First-principles data

## I abstraction from CH3CH2I* forming C2H5* and I* on Mo(110) functionalized with 2.3 acac per nm², 1.75 nm² cell, acac: acetylacetonate
harmonic transition-state theory on rev-vdW-DF2 results
remark: this method missed its lab check on clean surfaces' barriers; the layer has a lower arrangement that the search missed; any barrier to entering the layer is left out
log10 of the reactive sticking probability at 300 °C, assuming no blocking by the layer: -0.9

## the reaction CH3OH* → CH2OH* + H* on Rh(111) precovered with 1.9 (MeCp) per nm², 1.57 nm² cell
harmonic transition-state theory on rev-vdW-DF2 results
remark: this method missed its lab check on clean surfaces' barriers; any barrier to entering the layer is left out
log10 of the reactive sticking probability at 300 °C, assuming no blocking by the layer: -3.4

## SiCl3OH* → SiCl3* + OH* step on Si-terminated tetragonal-phase WSi2(112) at an O pre-coverage of 12.9 nm⁻², simulation cell of 1.24 nm² in the surface plane
harmonic transition-state theory on RPBE//rev-vdW-DF2 results
remark: the surface itself rearranges; may include a further rebuilding of the surface; only an estimate, as no saddle converged
log10 of the reactive sticking probability at 300 °C, assuming no blocking by the layer: -20.8

## reaction Ru(C6H6)(tmm)* → Ru(CH2C(CH)CH2)(C6H6)* + H* on Ru(0001) precovered with 10.1 H per nm², 1.59 nm² cell, tmm: trimethylenemethane
harmonic transition-state theory on rev-vdW-DF2 results
remark: this method missed its lab check on clean surfaces' barriers; the search may have missed a lower arrangement of the layer; any barrier to entering the layer is left out; may be too fast, as any rise to the separated fragments isn't counted
log10 of the reactive sticking probability at 300 °C, assuming no blocking by the layer: 0.0